Simulation summary

Crystal & Space group & System & Functional & Remark & Surface energy [J/m²] \\
\hline
MgBeSn$_2$P$_4$(001) surface & I-4 & - & r2SCAN+rVV10 & may be polar & 1.09 \\
Ca$_3$MgTe$_4$(010) surface & Cmmm & - & r2SCAN meta-GGA & - & 0.33 \\
Li$_3$Ag$_3$Sn$_2$(01-15) surface & R3m & - & r2SCAN meta-GGA & - & 0.69 \\
ordered In$_{0.75}$Ga$_{1.25}$O$_3$(100) surface & Ia-3d & - & r2SCAN meta-GGA & may be polar & 1.63 \\
SrCaGe(100) surface & Pnma & - & r2SCAN meta-GGA & - & 0.68 \\
Ga$_3$Se$_4$(211) surface & P-43m & - & RPBE & - & 0.02 \\
PdZn$_3$(213) surface & I4/mmm & - & r2SCAN meta-GGA & - & 1.28 \\
BaYAgSe$_3$(130) surface & Cmcm & - & r2SCAN meta-GGA & - & 0.44 \\
nickel sulphate(011) surface & Cmcm & - & r2SCAN+U+rVV10 & - & 0.85 \\
SmAuPb(0001) surface & P6$_3$mc & - & r2SCAN meta-GGA & - & 1.14 \\
BaPt2SnSb & P21/m & (013) surface & r2SCAN meta-GGA & - & 0.73 \\
kalsilite KAlSiO$_4$(10-10) surface & P31c & - & r2SCAN+rVV10 & - & 1.44 \\
MgIn$_2$GeN$_4$(110) surface & I-42m & - & r2SCAN+rVV10 & - & 1.91 \\
niobium monoarsenide(110) surface & I4$_1$md & - & DFT (PBEsol) & - & 2.18 \\
cadmium carbodiimide(110) surface & I-42d & - & r2SCAN+rVV10 & - & 0.47 \\
CrCoGa$_2$(111) surface & Fm-3m & - & r2SCAN meta-GGA & - & 1.40 \\
TaXe$_8$I$_7$F$_{56}$(112) surface & I4 & - & r2SCAN+rVV10 & - & 0.17 \\
Ag$_2$MgSiSe$_4$(230) surface & Pc & - & r2SCAN meta-GGA & perhaps lowered by a distortion & 0.33 \\
BaDy$_2$MnO$_5$(210) surface & Pnma & - & r2SCAN+U & - & 1.19 \\
Ti$_3$Zn$_2$N(221) surface & P4$_1$32 & - & r2SCAN meta-GGA & - & 2.07 \\
HgXe$_7$I$_8$F$_{56}$(20-1) surface & C2/m & - & r2SCAN+rVV10 & - & 0.20 \\
Hf$_3$Ge$_2$(201) surface & P4/mbm & - & DFT (PBEsol) & - & 2.02 \\
Lu$_{12}$NbSb$_3$O$_{28}$(40-1) surface & C2/m & - & r2SCAN meta-GGA & - & 1.20 \\
Sc4AgAlSi4 & P4/m & (121) surface & r2SCAN meta-GGA & - & 1.40 \\
HoPd5Si & P4/mmm & (101) surface & r2SCAN meta-GGA & - & 1.74 \\
Sr2GaTaO6 & I4/m & (001) surface & r2SCAN+rVV10 & - & 1.54 \\
Zr$_{13}$Zn$_2$(100) surface & P-1 & - & r2SCAN meta-GGA & - & 1.79 \\
Nb$_6$RuZn(111) surface & Pm-3 & - & r2SCAN meta-GGA & - & 2.53 \\
Sc$_6$In$_2$O(100) surface & Fm-3m & - & r2SCAN meta-GGA & - & 1.26 \\
NaGeAs & P63mc & (10-13) surface & r2SCAN meta-GGA & may be polar & 0.65 \\
ScV$_3$O$_9$(100) surface & P2$_1$/m & - & r2SCAN meta-GGA & - & 0.38 \\
RhPt$_2$(013) surface & Immm & - & r2SCAN meta-GGA & - & 1.82 \\